crystal & space group & case & functional & remark & result \\
\hline
hexagonal lanthanum palladium arsenide (LaPdAs) & P6$_3$/mmc & - & rev-vdW-DF2 & - & density of electronic states g(E) within roughly 0.2 eV on either side of the Fermi level 0.440 states/eV per atom \\
monoclinic tantalum antimonide (TaSb$_4$) & C2/c & keeping the VSb$_4$ lattice & PBEsol+SOC & - & density of electronic states g(E) within roughly 0.2 eV on either side of the Fermi level 0.441 states/eV per atom \\
trigonal intermetallic Cu$_2$Ga$_3$ & P$\bar{3}$m1 & keeping the Cu$_2$Al$_3$ lattice & DFT (LDA) & - & density of electronic states g(E) within roughly 0.2 eV on either side of the Fermi level 0.364 states/eV per atom \\
cubic chromium silicide (Cr$_3$Si) & Fm$\bar{3}$m & - & DFT-r2SCAN & doubtful & density of electronic states g(E) within roughly 0.2 eV on either side of the Fermi level 0.639 states/eV per atom; avg. Fermi velocity v$_F$ 2.531 10⁵ m/s; DOS spin polarization near E$_F$ -99.98 %; maximum atom-resolved spin moment 2.078 Bohr magnetons \\
monoclinic indium mercury bismuth phosphide (InHgBi$_2$P$_2$) & Pm & - & r2SCAN+SOC & - & density of electronic states g(E) within roughly 0.2 eV on either side of the Fermi level 0.418 states/eV per atom \\
TiZrBi & I4/mmm & - & DFT-HSE06 & - & density of electronic states g(E) within roughly 0.2 eV on either side of the Fermi level 0.761 states/eV per atom; stiffness matrix element C11 106.7 GPa; stiffness matrix element C12 80.72 GPa; stiffness matrix element C13 80.66 GPa; stiffness matrix element C33 208.3 GPa; stiffness matrix element C44 -6.95 GPa \\
orthorhombic tin germanide (SnGe) & Cmc2$_1$ & - & DFT-PBEsol & - & density of electronic states g(E) within roughly 0.2 eV on either side of the Fermi level 0.536 states/eV per atom; avg. Fermi velocity v$_F$ 7.860 10⁵ m/s; isotropically averaged Drude plasma energy 6.684 eV; ρ$_{0λ}$ averaged over transport directions 11.37 10⁻¹⁶ Ω m² \\
rhombohedral lanthanum rhodium germanide (La$_2$Rh$_3$Ge) & R$\bar{3}$m & (0001) plane strained biaxially by -4.5%, remaining dimensions unchanged & DFT-PBEsol & - & density of electronic states g(E) within roughly 0.2 eV on either side of the Fermi level 0.521 states/eV per atom; elastic strain energy 78.17 meV atom⁻¹; mean in-plane stress σ$_∥$ (positive = tensile) -17.09 GPa \\
C15 NbCo$_2$ & - & - & LDA (VWN) & - & density of electronic states g(E) within roughly 0.2 eV on either side of the Fermi level 1.579 states/eV per atom \\
orthorhombic As$_2$Te$_2$Se & Immm & - & r2SCAN+SOC & - & density of electronic states g(E) within roughly 0.2 eV on either side of the Fermi level 0.452 states/eV per atom \\
trigonal NiPTe & P3m1 & - & BEEF-vdW & - & density of electronic states g(E) within roughly 0.2 eV on either side of the Fermi level 0.440 states/eV per atom; avg. Fermi velocity v$_F$ 6.634 10⁵ m/s \\
tetragonal InBSb$_2$ & P$\bar{4}$m2 & - & TPSS & - & density of electronic states g(E) within roughly 0.2 eV on either side of the Fermi level 0.123 states/eV per atom \\
trigonal As$_5$P$_3$ & P3m1 & +3% strain applied along the [11$\bar{2}$0] axis & r2SCAN+D3(BJ) & - & density of electronic states g(E) within roughly 0.2 eV on either side of the Fermi level 0.126 states/eV per atom; elastic strain energy 7.461 meV atom⁻¹; stress along the uniaxial loading direction (positive for tension) 3.299 GPa \\
cubic intermetallic NbNiCo$_4$ & F$\bar{4}$3m & - & DFT (LDA) & - & density of electronic states g(E) within roughly 0.2 eV on either side of the Fermi level 1.849 states/eV per atom; DOS spin polarization near E$_F$ -65.82 %; maximum atom-resolved spin moment 0.944 Bohr magnetons \\
cubic intermetallic NbNi$_5$ & F$\bar{4}$3m & pressurized to 6 GPa & optB86b-vdW & - & density of electronic states g(E) within roughly 0.2 eV on either side of the Fermi level 0.761 states/eV per atom \\
trigonal HfTiSe$_2$Te$_2$ & P3m1 & (0001)-plane biaxial strain: -1% & DFT (LDA) & - & density of electronic states g(E) within roughly 0.2 eV on either side of the Fermi level 0.376 states/eV per atom; elastic strain energy 1.784 meV atom⁻¹; mean in-plane stress σ$_∥$ (positive = tensile) -1.107 GPa \\